First-principles data

At the GGA-PBEsol level, marcasite-type nickel diselenide shows a shear elastic modulus of 36 GPa and a modulus of elasticity in tension of 97 GPa.